Calculated properties

Compound & Space group & Method & Principal EFG component V$_{zz}$ at the Y site [×10²¹ V/m²] & (V$_{xx}$ − V$_{yy}$)/V$_{zz}$ at the Y site & Principal EFG component V$_{zz}$ at the In site [×10²¹ V/m²] & (V$_{xx}$ − V$_{yy}$)/V$_{zz}$ at the In site & Magnitude of C$_Q$(In) [MHz] & Highest In NQR frequency [MHz] \\
\hline
Y2Au4Zn3In & P-4m2 & r2SCAN & 4.66 & 0.11 & -7.65 & 0.00 & 143 & 23.8 \\